* cubic V12IrRh3 in Fm-3, #202: mBEEF (remark: doubtful: it includes the strain energy of another functional's geometry) E_form -0.46 eV per atom
* hexagonal HfAuAl in P-6m2, #187: r2SCAN-L E_form -0.51 eV per atom
* InBi2Se4 in R-3m, sheet, 1 layer: r2SCAN+D3(BJ) E_form -0.40 eV per atom
* Zr2Ti2Se5S3 in Cm: r2SCAN+D3(BJ) E_form -1.53 eV per atom
* monoclinic Cd3Sn2PbAs3Sb3 in Cm, #8: HSE06 E_form -0.09 eV per atom
* monoclinic Ba3Pd2Ge4 in C2/m, #12: PBEsol E_form -0.68 eV per atom
* PdAuSnSb in P3m1: SevenNet-l3i5 (machine-learned potential) E_form -0.31 eV per atom
* monoclinic Al3Ga3S6Te2Se in Cm, #8: HSE06 E_form -0.81 eV per atom
* monoclinic InGaAl2B2As6 in Pm, #6: HSE06 E_form -0.19 eV per atom
* monoclinic In4GaP2As3 in C2, #5: MS-PBEl (remark: doubtful: it includes the strain energy of another functional's geometry) E_form -0.25 eV per atom
* tetragonal NbPdZn2 in P4/mmm, #123: PBEsol E_form -0.29 eV per atom
* tetragonal HfZrTa2Si2 in I4mm, #107: r²SCAN E_form -0.73 eV per atom
* tetragonal Ta2MoGa2 in P4/mbm, #127: r²SCAN E_form -0.27 eV per atom
* trigonal Mg3RhAg2 in P-3m1, #164: HSE06 (remark: doubtful: it includes the strain energy of another functional's geometry) E_form -0.36 eV per atom
* trigonal Mo3MnGa2C2 in P3m1, #156: SOGGA (remark: doubtful: it includes the strain energy of another functional's geometry) E_form -0.20 eV per atom
* monoclinic Ga3SiCN3 in Pm, #6: MS-B86bl E_form -0.37 eV per atom
* orthorhombic strontium molybdate in Cmcm, #63: r²SCAN E_form -2.71 eV per atom; vs measured: SrMoO4 (I41/a): formation enthalpy = -1544 kJ/mol
* hexagonal Zr6RuInSi in P-6, #174: r2SCAN+SOC E_form -0.50 eV per atom
* rhombohedral La8Sb5S3 in R-3m, #166: HSE06 E_form -1.80 eV per atom
* orthorhombic Rb2TlBr3 in Immm, #71: PBEsol E_form -1.54 eV per atom
* rhombohedral Cs2Rb3CuSb2 in R3m, #160: SevenNet-0 (machine-learned potential) E_form -0.33 eV per atom
* rhombohedral CsRb2Ag3Sb2 in R-3m, #166: PBEsol+D3(BJ) (remark: doubtful: it includes the strain energy of another functional's geometry) E_form -0.24 eV per atom
* rhombohedral UNi4Pt in R3m, #160: r²SCAN E_form -0.28 eV per atom
* monoclinic ZnHg2In3P3S3 in Cm, #8: WC (remark: doubtful: it includes the strain energy of another functional's geometry) E_form -0.41 eV per atom